Computed values

crystal, space group, system, functional, remark, result
Ga4O9V2, "C2/m, No. 12", "gap: HSE06, wavelength: 589, thickness: 500", r2SCAN+U, -, theoretical Kane energy at the minimum direct band gap 0.00 eV
Li7O16Ta5, "P1, No. 1", NM calculation, r2SCAN+U, -, mass density 6.60 g/cm^3
Cu2GeS2Te(010) surface, "Imm2, No. 44", -, RPBE, relaxed again to a volume 9% larger than its try's, ΔE_H (RPBE) 0.17 eV
n = 3 Ruddlesden–Popper O10Sr4Ti3, -, -, "a search for hops corrected in HSE06 (with a learned potential, which alone relaxed some or all structures)", -, HSE06 migration barrier of interstitial Cu along the lowest-energy path 0.19 eV